Computed values

CoCuSrF6 [C2] / r²SCAN+U and HSE06 / elastic stiffness constant C46 -10.0 GPa
phenakite-type GaLiSiO4 / DFT-r2SCAN / elastic stiffness constant C15 0.6 GPa
TiZrS6 [Pm] / r²SCAN+rVV10 and r²SCAN / elastic stiffness constant C11 110 GPa / elastic stiffness constant C12 22.7 GPa / elastic stiffness constant C13 11.3 GPa / elastic stiffness constant C22 164 GPa / elastic stiffness constant C23 17.5 GPa / elastic stiffness constant C33 54.4 GPa
selenium monosulfide (SeS) [C2] / r²SCAN+rVV10 and r²SCAN / elastic stiffness constant C46 0.1 GPa
HgAg2GeSeS3 [Cm] / DFT-r2SCAN / elastic stiffness constant C46 0.4 GPa
lithium disilicate (Li2Si2O5) [Ccc2] / DFT-r2SCAN / elastic stiffness constant C11 127 GPa / elastic stiffness constant C12 67.9 GPa / elastic stiffness constant C13 40.0 GPa / elastic stiffness constant C22 179 GPa / elastic stiffness constant C23 41.3 GPa / elastic stiffness constant C33 150 GPa
TaScPtO6 [P42nm] / DFT-r2SCAN / elastic stiffness constant C11 271 GPa / elastic stiffness constant C12 206 GPa / elastic stiffness constant C13 173 GPa / elastic stiffness constant C33 443 GPa / elastic stiffness constant C44 91.8 GPa / elastic stiffness constant C66 212 GPa
SnBeAsP [Cc] / DFT-r2SCAN / elastic stiffness constant C44 62.0 GPa / elastic stiffness constant C55 62.2 GPa / elastic stiffness constant C66 36.4 GPa / elastic stiffness constant C15 -0.8 GPa / elastic stiffness constant C25 0.8 GPa / elastic stiffness constant C35 -0.3 GPa
Sc5CuSe8 [F-43m] / DFT-r2SCAN / elastic stiffness constant C11 87.7 GPa / elastic stiffness constant C12 56.8 GPa / elastic stiffness constant C44 28.5 GPa
AlAgSiTe4 [I-4] / r²SCAN+rVV10 and r²SCAN / elastic stiffness constant C11 50.7 GPa / elastic stiffness constant C12 22.7 GPa / elastic stiffness constant C13 29.7 GPa / elastic stiffness constant C33 51.9 GPa / elastic stiffness constant C44 27.1 GPa / elastic stiffness constant C66 25.7 GPa
Sc2TiO5 [Cmc21] / DFT-r2SCAN / elastic stiffness constant C11 288 GPa / elastic stiffness constant C12 144 GPa / elastic stiffness constant C13 110 GPa / elastic stiffness constant C22 293 GPa / elastic stiffness constant C23 96.7 GPa / elastic stiffness constant C33 282 GPa
CaGeSe2 [Pm] / r²SCAN+rVV10 and r²SCAN / elastic stiffness constant C44 12.5 GPa / elastic stiffness constant C55 11.1 GPa / elastic stiffness constant C66 42.9 GPa / elastic stiffness constant C15 1.5 GPa / elastic stiffness constant C25 1.4 GPa / elastic stiffness constant C35 1.4 GPa
RbCdN3O6 [R3] / DFT-r2SCAN / elastic stiffness constant C11 54.2 GPa / elastic stiffness constant C12 27.2 GPa / elastic stiffness constant C13 27.5 GPa / elastic stiffness constant C33 49.5 GPa / elastic stiffness constant C44 19.7 GPa / elastic stiffness constant C14 5.1 GPa
CaLaAsSe [R3m] / r²SCAN+rVV10 and r²SCAN / elastic stiffness constant C11 110 GPa / elastic stiffness constant C12 31.9 GPa / elastic stiffness constant C13 37.9 GPa / elastic stiffness constant C33 91.2 GPa / elastic stiffness constant C44 43.3 GPa / elastic stiffness constant C14 10.5 GPa
Mn2VO7P [Cm] / r²SCAN+U and HSE06 / elastic stiffness constant C44 66.3 GPa / elastic stiffness constant C55 50.3 GPa / elastic stiffness constant C66 36.0 GPa / elastic stiffness constant C15 12.8 GPa / elastic stiffness constant C25 17.7 GPa / elastic stiffness constant C35 6.3 GPa
TaAlMg2N4 [Pmn21] / DFT-r2SCAN / elastic stiffness constant C11 286 GPa / elastic stiffness constant C12 111 GPa / elastic stiffness constant C13 105 GPa / elastic stiffness constant C22 266 GPa / elastic stiffness constant C23 109 GPa / elastic stiffness constant C33 187 GPa
ZnMnO2 [I-42d] / r²SCAN+U and HSE06 / elastic stiffness constant C11 159 GPa / elastic stiffness constant C12 126 GPa / elastic stiffness constant C13 123 GPa / elastic stiffness constant C33 148 GPa / elastic stiffness constant C44 51.3 GPa / elastic stiffness constant C66 48.9 GPa
InMg2AgS4 [Cm] / DFT-r2SCAN / elastic stiffness constant C46 0.0 GPa
GdBiO3 [Cm] / r²SCAN and HSE06 / elastic stiffness constant C11 90.8 GPa / elastic stiffness constant C12 29.6 GPa / elastic stiffness constant C13 42.4 GPa / elastic stiffness constant C22 112 GPa / elastic stiffness constant C23 49.2 GPa / elastic stiffness constant C33 123 GPa
low-temperature 2H-barium manganite / r²SCAN+U and HSE06 / elastic stiffness constant C11 154 GPa / elastic stiffness constant C12 58.0 GPa / elastic stiffness constant C13 13.0 GPa / elastic stiffness constant C33 200 GPa / elastic stiffness constant C44 13.8 GPa
CBBF (CsBe2(BO3)F2) [R32] / DFT-r2SCAN / elastic stiffness constant C11 206 GPa / elastic stiffness constant C12 59.0 GPa / elastic stiffness constant C13 26.9 GPa / elastic stiffness constant C33 44.8 GPa / elastic stiffness constant C44 21.1 GPa / elastic stiffness constant C14 10.4 GPa
Al3InTe4 [P63mc] / r²SCAN+rVV10 and r²SCAN / elastic stiffness constant C11 71.4 GPa / elastic stiffness constant C12 20.3 GPa / elastic stiffness constant C13 8.8 GPa / elastic stiffness constant C33 28.7 GPa / elastic stiffness constant C44 8.6 GPa
InGeF7 [P21] / DFT-r2SCAN / elastic stiffness constant C11 88.4 GPa / elastic stiffness constant C12 38.6 GPa / elastic stiffness constant C13 27.9 GPa / elastic stiffness constant C22 101 GPa / elastic stiffness constant C23 27.5 GPa / elastic stiffness constant C33 119 GPa
CaV2O10P2 [Fdd2] / r²SCAN+U and HSE06 / elastic stiffness constant C44 69.1 GPa / elastic stiffness constant C55 99.4 GPa / elastic stiffness constant C66 79.5 GPa